{"formula": "Zr2Mo3N5", "sg": "R-3m", "xc": "LDA", "formation energy [eV atom⁻¹]": -1.2}
{"formula": "Fe20Nd3Ge6", "sg": "Fm-3m", "xc": "PBE", "formation energy [eV atom⁻¹]": 0.1}
{"formula": "Hg5S2Se2Te", "sg": "I-4m2", "xc": "PET-OMAD-S+D3(BJ) (machine-learned potential)", "formation energy [eV atom⁻¹]": -0.1}
{"formula": "TaAlBa2O6", "sg": "P4/mmm", "xc": "PBE", "remark": "doubtful: it includes the strain energy of another functional's geometry", "formation energy [eV atom⁻¹]": -2.9}
{"formula": "GaIn2As3", "sg": "P3m1", "xc": "PET-OMat-S+D3(BJ) (machine-learned potential)", "formation energy [eV atom⁻¹]": -0.2}
{"formula": "Pt2TaS6", "sg": "C2/m", "xc": "optB88-vdW", "formation energy [eV atom⁻¹]": -0.8}
{"formula": "Sc3B5N8", "sg": "P3m1", "xc": "PET-OMat-S (machine-learned potential)", "remark": "doubtful: it includes the strain energy of another functional's geometry", "formation energy [eV atom⁻¹]": -0.4}
{"formula": "NaTiV2O6", "sg": "Cm", "xc": "PBEsol", "formation energy [eV atom⁻¹]": -2.5}
{"formula": "Mo2NbS3Se3", "sg": "P3m1", "xc": "TPSS", "remark": "doubtful: it includes the strain energy of another functional's geometry", "formation energy [eV atom⁻¹]": -0.8}
{"formula": "ordered GeS1.25Te0.75", "sg": "Cm", "xc": "PBE+SOC", "remark": "doubtful: it includes the strain energy of another functional's geometry", "formation energy [eV atom⁻¹]": 0.0}
{"formula": "AlY3N4", "sg": "R-3m", "xc": "PBE", "formation energy [eV atom⁻¹]": -1.4}
{"formula": "Ba3SeTe2", "sg": "P-6m2", "xc": "MACE-MPA-0 (machine-learned potential)", "formation energy [eV atom⁻¹]": -1.8}